| Crystal | System | Theory | Remark | l = 0 component of the spin population in the atom's PAW augmentation sphere [electrons] | p-orbital spin population in the atom's PAW sphere [electrons] |
|---|---|---|---|---|---|
| InGaZnO4 (amorphous) | O atom (neighbours Ga at 1.81 Å (which has 3 O), Zn at 1.95 Å (4 O), In at 2.08 Å (6 O); 3.07 Å from the defect) at an O vacancy holding one H (charge 0; as H on metal; the missing O was bonded to 2 Ga and 1 Zn; nearest metals Ga at 1.7 Å, Ga at 1.8 Å, Zn at 2.0 Å, Zn at 3.8 Å and In at 3.8 Å) | LAK on r2SCAN geometries | a learned potential made the glass; it may ionize in a larger cell; this form is never the stable one in HSE06 | 0.004 | 0.043 |